Crystal  Space group  System  Method  Remark  Result
NiMo2W2  P1  +1.5% equibiaxial strain in (001)  MS-PBEl  -  DOS near EF (about ±0.2 eV) 0.908 states/eV per atom
Li2Se  Pn-3m  -  LDA+SOC  -  calculated minimum direct energy gap 2.476 eV
Zn4Cu2La3  C2/m  -  r²SCAN  -  DOS near EF (about ±0.2 eV) 0.807 states/eV per atom
Al4CuZnO8  F-43m  -  mBEEF  -  net spin moment 0.1 μB/atom
SnNiTbLi  F-43m  -  PBEsol+SOC  -  max. atomic spin moment ms 5.744 Bohr magnetons; maximum absolute local orbital moment 1.692 Bohr magnetons
Pd8Co3  C2/m  -  EAM (force field)  -  lowest optical phonon frequency at Γ (imaginary shown as negative) 71.03 cm⁻¹
C14H22CuN4  P-1  -  M06-SX  doubtful  reciprocal of the direction-averaged inverse hole effective mass 7.585 m_e
Ga4Se3S  Cm  Cm configuration, 50% heteroatomic pairs  r²SCAN+D3(BJ)  -  atomic volume 24 A^3/atom
HfTe  P4/nmm  -  LDA  -  DOS near EF (about ±0.2 eV) 0.524 states/eV per atom; mean Fermi velocity ⟨vF⟩ 3.587 10⁵ m/s
AgMo3  Pm-3n  -  LDA  -  DOS near EF (about ±0.2 eV) 0.810 states/eV per atom
C7H7NO3S  P-1  pressure: 4 GPa  r²SCAN+D3(BJ)  without LO-TO splitting  highest-frequency Γ mode without LO–TO splitting 3276 cm⁻¹
MnFe5Cd4  P4/mmm  on the lattice of MnFe5Ga4  r²SCAN  -  net spin moment 1.2 μB/atom
NiSr3As2O9  P-3m1  -  r²SCAN  -  net spin moment 0.1 μB/atom
OsRb3Se4  I4/mmm  -  r²SCAN  -  net spin moment 0.2 μB/atom
GaAlCu2Se4  I-4  -  r²SCAN  -  E_onset (α = 10 μm⁻¹) 2.093 eV; R at 589 nm 31.38 %; real refractive index (589 nm) 3.472; extinction coefficient k at 589 nm 0.491; real refractive index (193 nm) 2.539; extinction coefficient k at 193 nm 1.794
PtNa2O3  C2/m  -  MACE-MPA-0 (machine-learned potential)  without LO-TO splitting  highest-frequency Γ mode without LO–TO splitting 529 cm⁻¹